{"compound": "Hf3Pt12Au", "space_group": "P4/mmm", "method": "r²SCAN", "volume [Å³ per atom]": 16}
{"compound": "Ti5Ru4Rh", "space_group": "P4/mmm", "method": "r²SCAN", "states at the Fermi level per eV per atom of its element (Ti 3d)": 0.43, "states at the Fermi level per eV per atom of its element (Ru 4d)": 0.15, "states at the Fermi level per eV per atom of its element (Rh 4d)": 0.62}
{"compound": "MgV4Rh5", "space_group": "P4/mmm", "method": "r²SCAN", "volume [Å³ per atom]": 14}
{"compound": "C24H24Cu2N6O12", "space_group": "P-1", "method": "r²SCAN+rVV10 shifted to the HSE06 gap", "onset of direct absorption at 1 per μm [eV]": 3.93, "theoretical onset above band gap [eV]": 0.04, "onset of direct absorption at 10 per μm [eV]": 5.17, "direct absorption at 589 nm [per μm]": 0.00, "efficiency of an ideal solar cell 0.5 μm thick by direct absorption [%]": 0.0}